crystal, space group, theory, result
Zr2PdSb, "P21/m, monoclinic", r2SCAN meta-GGA, ρλ figure of merit along the worst transport axis 31.9 ×10⁻¹⁶ Ω m²
SrY2Si3O10, "P-1, triclinic", r2SCAN shifted to the HSE06 gap, "refractive index for 589 nm light polarised at an angle of 26° to the b-axis 1.72; n (λ = 589 nm, E at 42° to c) 1.72; RI at 589 nm (vibration direction 48° from a) 1.74"